Relaxed structures from a DFT study of Al(CH3)2Cl adsorbed on Al-terminated Al3Ti(110) precovered with 3.6 CH3CH(CH3)O per nm²

They can include metastable forms and reference structures, such as a clean host or a free molecule. Learned potentials proposed many of the starting structures, and made any amorphous part.

A slab (Al67C17ClH41O5Ti18), relaxed in rev-vdW-DF2 with the first 48 atoms held:
149
Lattice="10.842 0 0 -2.7105 12.9145 0 0 0 27.5" pbc="T T F"
Al 1.355 2.152 6
Al 4.066 2.152 6
Al 6.776 2.152 6
Al 9.487 2.152 6
Al -1.355 6.457 6
Al 1.355 6.457 6
Al 4.066 6.457 6
Al 6.776 6.457 6
Al -1.355 10.762 6
Al 1.355 10.762 6
Al 4.066 10.762 6
Al 6.776 10.762 6
Al 0 0 7.355
Ti 2.711 0 7.355
Al 5.421 0 7.355
Ti 8.132 0 7.355
Ti 0 4.305 7.355
Al 2.71 4.305 7.355
Ti 5.421 4.305 7.355
Al 8.132 4.305 7.355
Al 0 8.61 7.355
Ti 2.711 8.61 7.355
Al 5.421 8.61 7.355
Ti 8.131 8.61 7.355
Al 1.355 2.152 8.71
Al 4.066 2.152 8.71
Al 6.776 2.152 8.71
Al 9.487 2.152 8.71
Al -1.355 6.457 8.71
Al 1.355 6.457 8.71
Al 4.066 6.457 8.71
Al 6.776 6.457 8.71
Al -1.355 10.762 8.71
Al 1.355 10.762 8.71
Al 4.066 10.762 8.71
Al 6.776 10.762 8.71
Ti 0 0 10.066
Al 2.711 0 10.066
Ti 5.421 0 10.066
Al 8.132 0 10.066
Al 0 4.305 10.066
Ti 2.71 4.305 10.066
Al 5.421 4.305 10.066
Ti 8.132 4.305 10.066
Ti 0 8.61 10.066
Al 2.711 8.61 10.066
Ti 5.421 8.61 10.066
Al 8.131 8.61 10.066
Al 1.352 2.14 11.434
Al 4.074 2.147 11.37
Al 6.785 2.165 11.393
Al 9.48 2.172 11.377
Al 1.35 6.433 11.416
Al 4.051 6.435 11.405
Al 6.775 6.468 11.407
Al 9.475 6.461 11.43
Al -1.344 10.772 11.424
Al 1.382 10.751 11.403
Al 6.76 10.764 11.381
Al 4.064 10.742 11.462
Ti 8.149 0.042 12.689
Ti 5.404 4.291 12.739
Ti 2.705 8.568 12.73
Ti 8.133 8.647 12.729
Ti 2.736 0.026 12.792
Ti -0.015 4.274 12.757
Al 8.119 4.339 12.798
Al 2.685 4.226 12.87
Al 2.756 12.884 12.921
Al 10.837 0.016 12.98
Al 5.415 8.639 12.966
Al -0.004 8.63 13.06
Al 4.112 2.19 13.969
Al 6.854 10.734 14.038
Al 1.324 10.801 14.039
Al 6.754 2.166 14.08
Al 9.429 2.221 14.081
Al -1.301 6.374 14.101
Al 1.334 6.402 14.106
Al 4.043 6.401 14.096
Al 6.684 6.358 14.054
Al -1.346 10.791 14.142
Al 1.304 2.138 14.234
Al 4.182 10.857 14.245
O 8.078 6.624 15.319
O 2.712 10.324 15.278
Al 2.655 0.222 15.514
O 8.062 2.393 15.454
O 2.692 6.174 15.454
O 5.637 10.956 15.491
H 2.344 4.203 15.948
H 7.575 4.349 15.929
H 7.654 8.535 15.992
H 1.187 8.368 16.333
H 6.874 12.375 16.328
H 7.223 0.328 16.363
C 1.125 1.739 16.373
H 9.966 4.019 16.441
C 7.928 7.561 16.442
H 0.132 1.282 16.495
C 7.888 3.438 16.47
H 4.724 4.76 16.463
C 2.595 5.138 16.483
H 3.547 7.926 16.476
H -0.805 7.963 16.465
Cl -1.421 11.431 16.532
H 5.016 0.065 16.6
H 1.025 2.813 16.589
H 4.752 9.232 16.63
C 2.666 9.872 16.686
C 6.04 11.739 16.674
H 5.87 6.977 16.77
H 0.497 9.956 16.8
H 5.884 2.726 16.903
H 0.543 5.686 16.903
C 4.022 0.365 16.959
C 3.776 8.879 16.969
C 1.322 9.254 16.971
H 1.745 1.373 17.212
C 9.204 3.699 17.167
C 3.92 4.955 17.189
C -1.6 7.695 17.172
C 4.924 12.624 17.169
H 4.113 1.402 17.327
C 6.808 7.069 17.335
H 2.787 10.784 17.29
C 6.791 3.036 17.441
C 1.482 5.51 17.445
H 7.24 10.077 17.413
H 4.122 12.042 17.641
H 9.56 2.795 17.684
H -1.33 6.755 17.677
H 4.176 5.842 17.787
H 7.058 6.087 17.763
C 6.533 10.825 17.787
H 1.048 12.647 17.826
H 8.044 0.384 17.935
H 3.858 4.089 17.867
H 9.082 4.497 17.916
H -1.663 8.495 17.924
H 1.742 6.424 18.001
H 1.277 8.934 18.024
H 7.108 2.213 18.093
H 6.529 3.894 18.079
H 3.825 8.7 18.057
H 1.315 4.697 18.17
H 6.641 7.778 18.161
H 5.694 10.318 18.283
H 7.062 11.431 18.538

A slab (Al67C17ClH41O5Ti18), relaxed in rev-vdW-DF2 with the first 48 atoms held:
149
Lattice="10.842 0 0 -2.7105 12.9145 0 0 0 27.5" pbc="T T F"
Al 1.355 2.152 6
Al 4.066 2.152 6
Al 6.776 2.152 6
Al 9.487 2.152 6
Al -1.355 6.457 6
Al 1.355 6.457 6
Al 4.066 6.457 6
Al 6.776 6.457 6
Al -1.355 10.762 6
Al 1.355 10.762 6
Al 4.066 10.762 6
Al 6.776 10.762 6
Al 0 0 7.355
Ti 2.711 0 7.355
Al 5.421 0 7.355
Ti 8.132 0 7.355
Ti 0 4.305 7.355
Al 2.71 4.305 7.355
Ti 5.421 4.305 7.355
Al 8.132 4.305 7.355
Al 0 8.61 7.355
Ti 2.711 8.61 7.355
Al 5.421 8.61 7.355
Ti 8.131 8.61 7.355
Al 1.355 2.152 8.71
Al 4.066 2.152 8.71
Al 6.776 2.152 8.71
Al 9.487 2.152 8.71
Al -1.355 6.457 8.71
Al 1.355 6.457 8.71
Al 4.066 6.457 8.71
Al 6.776 6.457 8.71
Al -1.355 10.762 8.71
Al 1.355 10.762 8.71
Al 4.066 10.762 8.71
Al 6.776 10.762 8.71
Ti 0 0 10.066
Al 2.711 0 10.066
Ti 5.421 0 10.066
Al 8.132 0 10.066
Al 0 4.305 10.066
Ti 2.71 4.305 10.066
Al 5.421 4.305 10.066
Ti 8.132 4.305 10.066
Ti 0 8.61 10.066
Al 2.711 8.61 10.066
Ti 5.421 8.61 10.066
Al 8.131 8.61 10.066
Al 1.351 2.141 11.432
Al 4.073 2.148 11.368
Al 6.785 2.166 11.391
Al 9.479 2.171 11.379
Al 1.35 6.433 11.415
Al 4.051 6.436 11.405
Al 6.775 6.468 11.41
Al 9.474 6.461 11.43
Al -1.345 10.772 11.425
Al 1.381 10.752 11.399
Al 6.759 10.764 11.383
Al 4.064 10.743 11.463
Ti 8.146 0.041 12.688
Ti 5.403 4.294 12.741
Ti 2.702 8.568 12.729
Ti 8.131 8.646 12.729
Ti 2.732 0.029 12.789
Ti -0.015 4.272 12.756
Al 8.118 4.339 12.799
Al 2.685 4.228 12.868
Al 2.754 12.886 12.919
Al 10.834 0.016 12.982
Al 5.413 8.637 12.969
Al -0.006 8.627 13.062
Al 4.11 2.191 13.964
Al 6.849 10.731 14.04
Al 1.312 10.808 14.029
Al 6.751 2.169 14.075
Al 9.429 2.221 14.082
Al -1.298 6.368 14.1
Al 1.337 6.393 14.105
Al 4.046 6.404 14.095
Al 6.691 6.363 14.063
Al -1.352 10.794 14.142
Al 1.304 2.141 14.225
Al 4.17 10.853 14.248
O 8.092 6.611 15.329
O 2.686 10.345 15.279
Al 2.651 0.233 15.514
O 8.054 2.373 15.451
O 2.696 6.183 15.456
O 5.63 10.953 15.489
H 2.521 4.189 15.97
H 7.703 4.349 15.973
H 7.881 8.551 16.027
H 1.196 8.321 16.259
H 6.844 12.399 16.317
H 7.182 0.303 16.36
C 1.145 1.747 16.368
H 0.142 1.314 16.496
C 7.894 3.394 16.494
C 2.643 5.156 16.497
C 7.997 7.539 16.463
H 3.558 7.983 16.481
Cl -1.416 11.442 16.539
H 5.014 0.079 16.605
H 1.073 2.826 16.568
H 10.005 3.801 16.637
H 4.795 4.999 16.596
H -0.699 7.631 16.625
H 5.863 7.237 16.673
H 4.7 9.331 16.708
H 0.416 9.87 16.707
C 2.592 9.886 16.681
C 6.026 11.746 16.669
H 5.799 2.9 16.755
H 0.524 5.481 16.797
C 1.265 9.208 16.907
C 4.021 0.394 16.953
C 3.727 8.934 17.001
H 1.755 1.378 17.212
C 4.888 12.601 17.165
H 4.119 1.437 17.298
C 9.173 3.506 17.292
C 3.94 5.128 17.276
C 6.777 7.177 17.282
C 9.271 7.479 17.273
H 2.651 10.797 17.296
C 6.7 3.053 17.367
C 1.448 5.427 17.391
H 7.25 10.097 17.397
H 4.096 11.993 17.619
H 6.871 6.153 17.674
H 9.424 2.549 17.776
H 9.37 6.507 17.78
C 6.546 10.843 17.78
H 1.04 12.696 17.831
H 7.983 0.362 17.945
H 4.075 6.054 17.855
H 1.577 6.38 17.925
H 6.875 2.146 17.961
H 3.93 4.278 17.976
H -1.57 8.277 18.033
H 1.195 8.881 17.957
H 6.503 3.883 18.062
H 9.064 4.27 18.078
H 1.336 4.622 18.134
H 6.668 7.867 18.131
H 3.739 8.737 18.086
H 5.72 10.334 18.296
H 7.086 11.458 18.516

A slab (Al67C17ClH41O5Ti18), relaxed in rev-vdW-DF2 with the first 48 atoms held:
149
Lattice="10.842 0 0 -2.7105 12.9145 0 0 0 27.5" pbc="T T F"
Al 1.355 2.152 6
Al 4.066 2.152 6
Al 6.776 2.152 6
Al 9.487 2.152 6
Al -1.355 6.457 6
Al 1.355 6.457 6
Al 4.066 6.457 6
Al 6.776 6.457 6
Al -1.355 10.762 6
Al 1.355 10.762 6
Al 4.066 10.762 6
Al 6.776 10.762 6
Al 0 0 7.355
Ti 2.711 0 7.355
Al 5.421 0 7.355
Ti 8.132 0 7.355
Ti 0 4.305 7.355
Al 2.71 4.305 7.355
Ti 5.421 4.305 7.355
Al 8.132 4.305 7.355
Al 0 8.61 7.355
Ti 2.711 8.61 7.355
Al 5.421 8.61 7.355
Ti 8.131 8.61 7.355
Al 1.355 2.152 8.71
Al 4.066 2.152 8.71
Al 6.776 2.152 8.71
Al 9.487 2.152 8.71
Al -1.355 6.457 8.71
Al 1.355 6.457 8.71
Al 4.066 6.457 8.71
Al 6.776 6.457 8.71
Al -1.355 10.762 8.71
Al 1.355 10.762 8.71
Al 4.066 10.762 8.71
Al 6.776 10.762 8.71
Ti 0 0 10.066
Al 2.711 0 10.066
Ti 5.421 0 10.066
Al 8.132 0 10.066
Al 0 4.305 10.066
Ti 2.71 4.305 10.066
Al 5.421 4.305 10.066
Ti 8.132 4.305 10.066
Ti 0 8.61 10.066
Al 2.711 8.61 10.066
Ti 5.421 8.61 10.066
Al 8.131 8.61 10.066
Al 1.35 2.138 11.387
Al 9.5 2.133 11.374
Al 4.058 2.166 11.396
Al 6.784 2.162 11.416
Al -1.335 6.448 11.405
Al 4.045 6.467 11.415
Al 6.777 6.45 11.402
Al -1.361 10.757 11.414
Al 1.361 10.79 11.409
Al 4.063 10.79 11.415
Al 6.785 10.759 11.415
Al 1.36 6.465 11.461
Ti 2.713 0.031 12.75
Ti 8.142 0.018 12.73
Ti -0.002 4.248 12.694
Ti 8.128 8.593 12.709
Ti 2.711 8.659 12.704
Ti 5.441 4.265 12.816
Al 8.136 12.872 12.803
Al 5.425 0.097 12.888
Al 2.689 4.323 12.934
Al 8.166 4.26 13.012
Al 0.006 8.59 12.964
Al 5.408 8.614 13.028
Al 6.795 6.48 14.008
Al 1.354 2.124 14.094
Al 9.565 2.081 14.084
Al 4.02 2.175 14.109
Al 4.161 6.379 14.06
Al 9.404 6.486 14.062
Al -1.297 10.85 14.077
Al 1.342 10.821 14.101
Al 4.053 10.829 14.114
Al 6.696 10.835 14.082
Al 6.86 2.084 14.17
Al 1.316 6.428 14.229
O 2.805 6.846 15.313
O 8.12 10.55 15.328
O -0.139 6.264 15.431
O 0.058 1.882 15.502
Al 5.816 4.06 15.545
O 2.661 11.02 15.464
H 8.552 8.616 15.933
H 3.547 8.696 15.863
H 0.79 0.002 15.975
H 5.618 0.089 15.983
H 1.031 8.705 16.131
H 6.413 12.859 16.115
H 9.776 4.583 16.208
H 7.296 1.153 16.3
C 7.104 2.234 16.293
H 1.386 4.204 16.326
H 6.118 9.005 16.267
C 3.023 7.865 16.366
C 8.21 9.556 16.408
C 0.235 0.807 16.494
H 8.058 2.724 16.543
Cl 3.94 2.956 16.511
C 2.693 12.053 16.502
H 0.55 12.384 16.467
C -0.41 5.392 16.587
C 1.716 8.374 16.927
H -0.625 10.173 16.918
H 4.764 11.596 16.935
C 9.741 0.281 16.962
H 6.694 6.124 16.978
H 4.878 6.968 17.007
C 6.849 9.322 17.029
H 6.405 2.393 17.129
C 0.872 4.784 17.105
C 6.478 5.059 17.148
H 8.803 6.679 17.218
C 1.353 12.189 17.196
H 1.984 1.775 17.368
C 3.919 7.278 17.435
C -1.594 10.02 17.412
H 9.195 1.054 17.522
H 7.405 4.598 17.517
H 1.562 5.552 17.477
H 1.217 7.607 17.529
H 6.473 10.227 17.529
C 3.813 11.718 17.471
C -1.153 6.191 17.645
H 1.927 9.235 17.575
H 7.189 12.34 17.635
C 1.047 1.301 17.677
H 6.922 8.521 17.782
H 1.105 11.287 17.775
H 4.101 0.132 17.885
H 0.643 4.103 17.936
H 3.457 6.402 17.914
H -1.895 10.966 17.887
H 5.733 4.991 17.958
H 3.595 10.78 18.007
H -0.509 6.96 18.093
H 4.121 8.035 18.209
H -1.462 9.261 18.197
H 3.935 12.522 18.213
H 1.295 0.447 18.327
H 0.463 2.018 18.273
H 9.348 5.52 18.448

A slab (Al67C17ClH41O5Ti18), relaxed in rev-vdW-DF2 with the first 48 atoms held:
149
Lattice="10.842 0 0 -2.7105 12.9145 0 0 0 27.5" pbc="T T F"
Al 1.355 2.152 6
Al 4.066 2.152 6
Al 6.776 2.152 6
Al 9.487 2.152 6
Al -1.355 6.457 6
Al 1.355 6.457 6
Al 4.066 6.457 6
Al 6.776 6.457 6
Al -1.355 10.762 6
Al 1.355 10.762 6
Al 4.066 10.762 6
Al 6.776 10.762 6
Al 0 0 7.355
Ti 2.711 0 7.355
Al 5.421 0 7.355
Ti 8.132 0 7.355
Ti 0 4.305 7.355
Al 2.71 4.305 7.355
Ti 5.421 4.305 7.355
Al 8.132 4.305 7.355
Al 0 8.61 7.355
Ti 2.711 8.61 7.355
Al 5.421 8.61 7.355
Ti 8.131 8.61 7.355
Al 1.355 2.152 8.71
Al 4.066 2.152 8.71
Al 6.776 2.152 8.71
Al 9.487 2.152 8.71
Al -1.355 6.457 8.71
Al 1.355 6.457 8.71
Al 4.066 6.457 8.71
Al 6.776 6.457 8.71
Al -1.355 10.762 8.71
Al 1.355 10.762 8.71
Al 4.066 10.762 8.71
Al 6.776 10.762 8.71
Ti 0 0 10.066
Al 2.711 0 10.066
Ti 5.421 0 10.066
Al 8.132 0 10.066
Al 0 4.305 10.066
Ti 2.71 4.305 10.066
Al 5.421 4.305 10.066
Ti 8.132 4.305 10.066
Ti 0 8.61 10.066
Al 2.711 8.61 10.066
Ti 5.421 8.61 10.066
Al 8.131 8.61 10.066
Al 4.076 2.15 11.368
Al 6.786 2.162 11.411
Al 9.477 2.168 11.359
Al 1.349 6.434 11.414
Al 4.052 6.436 11.402
Al 6.776 6.468 11.407
Al 9.472 6.462 11.42
Al -1.341 10.769 11.417
Al 1.384 10.756 11.391
Al 6.764 10.764 11.381
Al 1.353 2.141 11.455
Al 4.065 10.743 11.463
Ti 8.152 0.026 12.689
Ti -0.015 4.284 12.739
Ti 5.406 4.302 12.746
Ti 2.703 8.569 12.724
Ti 8.131 8.645 12.731
Ti 2.748 0.028 12.797
Al 8.124 4.338 12.813
Al 2.681 4.228 12.874
Al 2.77 12.9 12.938
Al 0.004 0.025 12.991
Al -0.005 8.625 13.039
Al 5.411 8.64 12.956
Al 4.12 2.206 13.966
Al 9.46 2.199 14.031
Al 6.672 6.364 14.049
Al 6.848 10.734 14.045
Al 1.324 10.779 14.009
Al 6.757 2.22 14.121
Al -1.295 6.394 14.081
Al 1.336 6.395 14.107
Al 4.033 6.416 14.095
Al -1.359 10.782 14.123
Al 1.313 2.169 14.308
Al 4.181 10.838 14.267
O 8.07 6.713 15.269
O 2.678 10.315 15.281
Al 2.819 0.107 15.447
O 8.144 2.242 15.43
O 2.697 6.197 15.466
O 5.648 10.871 15.525
H 2.415 4.215 15.986
H 7.804 8.624 16.009
H 1.185 8.249 16.22
H 9.936 3.986 16.28
H 6.756 12.417 16.339
H 7.038 0.11 16.39
C 1.047 1.992 16.369
C 7.941 7.611 16.43
H 8.392 4.828 16.485
H 4.769 4.897 16.484
C 2.63 5.167 16.506
Cl -1.401 11.523 16.522
H 0.185 1.332 16.562
H 5.81 7.27 16.611
H -0.758 7.682 16.608
H 3.546 7.993 16.567
H 0.342 9.79 16.573
H 0.758 3.007 16.676
C 2.512 9.867 16.679
C 5.999 11.694 16.695
C 8.263 2.706 16.814
C 1.194 9.156 16.841
H 4.63 9.379 16.837
H 4.963 0.029 16.896
H 6.319 3.614 16.873
C 9.016 4.017 16.878
H 0.553 5.627 16.923
C 3.967 0.47 17.032
H 1.842 1.695 17.072
C 3.653 8.956 17.083
H 4.112 1.553 17.181
C 3.961 5.047 17.216
C 6.719 7.204 17.226
C 4.786 12.437 17.197
H 8.841 1.925 17.338
C 9.206 7.571 17.256
H 2.5 10.786 17.286
H 6.312 1.924 17.429
C 6.887 2.857 17.432
H 7.363 10.157 17.421
C 1.503 5.507 17.463
H 6.823 6.171 17.593
H 4.049 11.74 17.612
H 4.177 5.947 17.812
H 9.294 6.628 17.815
C 6.599 10.84 17.804
H 3.945 4.178 17.892
H 9.285 4.24 17.924
H 1.069 8.861 17.895
H 3.527 0.056 17.954
H 7.788 0.204 18.008
H 1.722 6.443 18
H -1.632 8.406 17.974
H 6.593 7.87 18.092
H 1.378 4.702 18.203
H 3.607 8.773 18.169
H 5.822 10.261 18.324
H 6.98 3.2 18.475
H 7.086 11.499 18.539

A slab (Al67C17ClH41O5Ti18), relaxed in rev-vdW-DF2 with the first 48 atoms held:
149
Lattice="10.842 0 0 -2.7105 12.9145 0 0 0 27.5" pbc="T T F"
Al 1.355 2.152 6
Al 4.066 2.152 6
Al 6.776 2.152 6
Al 9.487 2.152 6
Al -1.355 6.457 6
Al 1.355 6.457 6
Al 4.066 6.457 6
Al 6.776 6.457 6
Al -1.355 10.762 6
Al 1.355 10.762 6
Al 4.066 10.762 6
Al 6.776 10.762 6
Al 0 0 7.355
Ti 2.711 0 7.355
Al 5.421 0 7.355
Ti 8.132 0 7.355
Ti 0 4.305 7.355
Al 2.71 4.305 7.355
Ti 5.421 4.305 7.355
Al 8.132 4.305 7.355
Al 0 8.61 7.355
Ti 2.711 8.61 7.355
Al 5.421 8.61 7.355
Ti 8.131 8.61 7.355
Al 1.355 2.152 8.71
Al 4.066 2.152 8.71
Al 6.776 2.152 8.71
Al 9.487 2.152 8.71
Al -1.355 6.457 8.71
Al 1.355 6.457 8.71
Al 4.066 6.457 8.71
Al 6.776 6.457 8.71
Al -1.355 10.762 8.71
Al 1.355 10.762 8.71
Al 4.066 10.762 8.71
Al 6.776 10.762 8.71
Ti 0 0 10.066
Al 2.711 0 10.066
Ti 5.421 0 10.066
Al 8.132 0 10.066
Al 0 4.305 10.066
Ti 2.71 4.305 10.066
Al 5.421 4.305 10.066
Ti 8.132 4.305 10.066
Ti 0 8.61 10.066
Al 2.711 8.61 10.066
Ti 5.421 8.61 10.066
Al 8.131 8.61 10.066
Al 1.354 2.137 11.415
Al 9.488 2.134 11.421
Al 4.073 2.155 11.416
Al 6.77 2.151 11.419
Al -1.345 6.447 11.416
Al 1.371 6.456 11.414
Al 4.052 6.461 11.403
Al 6.771 6.452 11.412
Al -1.363 10.754 11.424
Al 1.353 10.78 11.415
Al 4.067 10.78 11.409
Al 6.785 10.754 11.42
Ti -0.004 4.299 12.73
Ti 5.43 4.325 12.708
Ti 2.712 8.642 12.699
Ti 8.135 8.57 12.736
Ti 5.42 12.91 12.749
Ti 2.71 0.008 12.756
Al 5.42 0.025 12.822
Al 8.13 12.882 12.824
Al 2.717 4.3 12.922
Al 8.132 4.288 13.003
Al 0.015 8.591 13.038
Al 5.411 8.602 13.027
Al 1.352 2.13 14.119
Al 4.011 2.077 14.093
Al 6.835 2.077 14.094
Al 9.483 2.12 14.12
Al 1.305 6.384 14.09
Al 4.133 6.393 14.068
Al 6.795 6.44 14.067
Al 9.487 6.416 14.077
Al -1.286 10.837 14.09
Al 1.355 10.794 14.124
Al 4.059 10.794 14.109
Al 6.699 10.839 14.08
O 8.115 10.517 15.317
O 5.421 2.311 15.372
O 2.736 6.591 15.365
O -0.002 1.963 15.472
O 2.714 10.929 15.488
H 5.409 4.298 15.99
H 8.366 8.569 16.005
H 8.096 12.868 16.01
H 5.481 0.003 16.102
H 3.198 8.491 16.084
H 0.766 8.222 16.303
H 5.989 9.261 16.389
C 8.139 9.561 16.437
C -0.003 0.936 16.518
C 5.421 3.296 16.463
C 2.822 7.529 16.482
H 7.581 3.302 16.648
C 2.745 11.916 16.57
H 2.152 0.918 16.667
H 3.261 3.296 16.69
H 8.691 1.002 16.754
H 4.896 11.81 16.756
H 0.593 11.902 16.784
H -0.63 9.99 16.878
C 1.43 7.751 17.046
H 4.78 6.789 17.054
C 6.783 9.521 17.109
C 1.277 1.051 17.321
C 4.165 3.108 17.291
C 6.689 3.141 17.275
H 0.999 6.762 17.302
C 9.596 1.105 17.37
C -1.601 9.97 17.392
C 4.003 11.702 17.388
C 1.49 11.778 17.407
C 3.795 6.978 17.51
H 6.548 10.495 17.564
H 4.115 2.085 17.695
H 6.745 2.136 17.723
H 0.433 4.221 17.678
H 1.344 2.034 17.807
H 9.585 2.097 17.849
H 4.004 10.693 17.833
H -1.798 10.97 17.808
H 3.418 6.032 17.929
H 1.471 8.389 17.941
H 6.791 8.755 17.899
H 1.454 10.788 17.891
H 1.312 0.274 18.101
H 4.167 3.815 18.136
H 6.714 3.891 18.08
H 9.566 0.334 18.156
H -1.542 9.248 18.22
H 4.064 12.443 18.2
H 1.469 12.548 18.195
Cl 8.516 6.358 18.27
H 3.934 7.7 18.331
C 0.533 4.476 18.746
H 1.605 4.516 18.995
Al -0.39 6.144 19.149
H 0.091 3.645 19.319
H -0.159 8.511 20.145
C 0.137 7.497 20.453
H 1.225 7.494 20.624
H -0.347 7.306 21.425

A slab (Al67C17ClH41O5Ti18), relaxed in rev-vdW-DF2 with the first 48 atoms held:
149
Lattice="10.842 0 0 -2.7105 12.9145 0 0 0 27.5" pbc="T T F"
Al 1.355 2.152 6
Al 4.066 2.152 6
Al 6.776 2.152 6
Al 9.487 2.152 6
Al -1.355 6.457 6
Al 1.355 6.457 6
Al 4.066 6.457 6
Al 6.776 6.457 6
Al -1.355 10.762 6
Al 1.355 10.762 6
Al 4.066 10.762 6
Al 6.776 10.762 6
Al 0 0 7.355
Ti 2.711 0 7.355
Al 5.421 0 7.355
Ti 8.132 0 7.355
Ti 0 4.305 7.355
Al 2.71 4.305 7.355
Ti 5.421 4.305 7.355
Al 8.132 4.305 7.355
Al 0 8.61 7.355
Ti 2.711 8.61 7.355
Al 5.421 8.61 7.355
Ti 8.131 8.61 7.355
Al 1.355 2.152 8.71
Al 4.066 2.152 8.71
Al 6.776 2.152 8.71
Al 9.487 2.152 8.71
Al -1.355 6.457 8.71
Al 1.355 6.457 8.71
Al 4.066 6.457 8.71
Al 6.776 6.457 8.71
Al -1.355 10.762 8.71
Al 1.355 10.762 8.71
Al 4.066 10.762 8.71
Al 6.776 10.762 8.71
Ti 0 0 10.066
Al 2.711 0 10.066
Ti 5.421 0 10.066
Al 8.132 0 10.066
Al 0 4.305 10.066
Ti 2.71 4.305 10.066
Al 5.421 4.305 10.066
Ti 8.132 4.305 10.066
Ti 0 8.61 10.066
Al 2.711 8.61 10.066
Ti 5.421 8.61 10.066
Al 8.131 8.61 10.066
Al 9.504 2.146 11.406
Al 1.336 2.157 11.396
Al 4.05 2.157 11.391
Al 6.792 6.445 11.411
Al -1.344 6.465 11.4
Al 1.339 6.465 11.4
Al 4.049 6.453 11.384
Al 4.073 10.744 11.436
Al 6.777 10.744 11.421
Al -1.343 10.759 11.416
Al 1.352 10.76 11.428
Al 6.782 2.149 11.472
Ti 2.724 0.015 12.717
Ti -0.002 4.304 12.71
Ti 2.715 8.595 12.741
Ti 8.134 0.01 12.755
Ti 5.405 4.323 12.753
Al 0.006 8.613 12.818
Ti 8.129 8.583 12.761
Al 5.425 8.557 12.874
Al -2.705 12.9 12.936
Al 2.696 4.306 12.957
Al 8.122 4.292 13.001
Al 5.446 0.046 13.09
Al 1.47 2.087 14.018
Al 9.398 2.1 14.045
Al 4.08 2.188 14.011
Al 4.056 6.464 14.013
Al 6.767 6.407 14.147
Al -1.364 6.515 14.095
Al 1.396 6.484 14.088
Al -1.421 10.66 14.084
Al 1.413 10.674 14.111
Al 4.059 10.736 14.139
Al 6.765 10.716 14.126
Al 6.728 2.286 14.367
O 0.048 2.621 15.123
O 0.043 6.478 15.421
O -0.032 10.832 15.373
O 5.42 10.507 15.485
H 5.38 8.468 15.905
H 6.328 0.311 16.105
H 9.336 4.543 16.238
O 6.619 2.347 16.332
H 0.921 4.046 16.33
H 0.26 12.682 16.267
C 0.197 3.222 16.46
H 1.722 8.245 16.548
H -0.849 8.758 16.543
C 5.43 9.42 16.472
H -2.177 12.082 16.466
H 8.729 0.636 16.561
Cl 6.831 5.781 16.593
H 7.581 9.379 16.587
C -0.04 11.664 16.581
H 3.564 3.172 16.719
H 3.299 9.537 16.741
C 0.106 6.85 16.838
C 6.622 0.994 16.928
H 8.95 2.942 16.898
C 9.695 3.748 16.904
H 3.764 4.916 16.889
H 8.865 7.425 16.922
H 1.697 1.759 17.026
H 2.261 6.603 16.983
C -0.99 7.849 17.146
H 1.977 11.121 17.147
C 1.49 7.367 17.168
C -1.432 11.693 17.18
C 4.053 3.949 17.332
C 6.718 9.47 17.262
C 8.013 0.597 17.396
C 0.759 2.187 17.415
Al 6.019 3.768 17.404
H -0.077 5.926 17.408
C 4.208 9.533 17.356
H -1.731 10.685 17.492
H 0.035 1.375 17.572
C 0.962 11.093 17.564
H 4.576 1.081 17.671
H 0.709 10.053 17.806
H 6.793 10.418 17.819
H 5.28 12.471 17.753
H 9.747 4.141 17.93
C 5.592 0.883 18.041
H 6.754 8.633 17.976
H 4.155 8.671 18.039
H 4.239 10.456 17.958
H -1.437 12.341 18.068
H 8.361 1.239 18.218
H 1.544 7.655 18.23
H -0.973 8.117 18.215
H 3.613 3.9 18.345
H 0.98 2.658 18.385
H 2.91 12.779 18.45
H 0.952 11.677 18.495
H 5.813 1.568 18.872
C 6.912 3.79 19.18
H 7.751 3.086 19.291
H 7.309 4.796 19.397
H 6.188 3.557 19.982
